PBE predicts that a 2D sheet of α-MoO3 (Pnma) (2 ML) has an electron affinity (EA) of 6.7 eV. Experimentally, MoO3 (Pnma) has an electron affinity of 6.4 eV.